Simulation summary

When ZrS₃ [P2₁/m] (ε_[100] = +2%, uniaxial) is calculated with PET-OMat-S+D3(BJ) (machine-learned potential), the energy relative to the unstrained cell is 2.614 meV/atom and the uniaxial stress, positive in tension is 2.014 GPa.
We ran optB88-vdW on Hg₂Zn₃S₂Te₃ [R3m] (under +1.5% shear between [1-100] and [11-20]) and found that its energy relative to the unstrained cell is 0.303 meV/atom and its shear stress is 0.255 GPa.
When Y8Si5C [I-4] (-1.2% biaxial strain in the (001) plane) is calculated with PET-OMat-S (machine-learned potential), the energy relative to the unstrained cell is 3.594 meV/atom and the mean in-plane stress, positive in tension is -2.140 GPa.
When scheelite-type LuVO4 [I41/a] (+1% biaxial strain in the (110) plane, other dimensions held) is calculated with r2SCAN, the energy relative to the unstrained cell is 2.542 meV/atom and the mean in-plane stress, positive in tension is 3.514 GPa.
When HgMg₃Se₃Te [P3m1] (biaxially strained by +1.2% in the (11-20) plane) is calculated with PBEsol, the energy relative to the unstrained cell is 1.476 meV/atom and the mean in-plane stress, positive in tension is 0.709 GPa.
When YGaAl3N5 [Imm2] (+0.5% biaxial strain in the (100) plane) is calculated with r2SCAN, the energy relative to the unstrained cell is 0.724 meV/atom and the mean in-plane stress, positive in tension is 1.934 GPa.
When AlP [P4₂/mnm] (biaxially strained by +1% in the (100) plane) is calculated with BEEF-vdW, the energy relative to the unstrained cell is 1.602 meV/atom and the mean in-plane stress, positive in tension is 1.281 GPa.
We ran WC on GeSiC₂ [R3m] (under +2.4% shear between [1-100] and [0001]) and found that its energy relative to the unstrained cell is 2.277 meV/atom and its shear stress is 2.571 GPa.
We ran PBEsol on RbKCaSnO4 [P2/m] (+3% biaxial strain in the (001) plane) (remark: doubtful: two programs disagree under PBEsol) and found that its energy relative to the unstrained cell is 15.74 meV/atom.
We ran MACE-MPA-0 (machine-learned potential) on Cs₂KRbAu₄Se₄ [Imm2] (ε_[100] = -1%, uniaxial) (remark: doubtful: it relaxed to a cell whose proportions differ from the given one's by over 8%) and found that its energy relative to the unstrained cell is 0.440 meV/atom and its uniaxial stress, positive in tension is -0.380 GPa.
We ran PBEsol on Mg₂Zn₃S₃Te₂ [R3m] (ε_[1-100] = +1%, uniaxial) and found that its energy relative to the unstrained cell is 0.482 meV/atom and its uniaxial stress, positive in tension is 0.647 GPa.
When SnSiGe₂ [R3m] (biaxially strained by -1.5% in the (0001) plane) is calculated with SevenNet-l3i5 (machine-learned potential), the energy relative to the unstrained cell is 4.117 meV/atom and the mean in-plane stress, positive in tension is -1.769 GPa.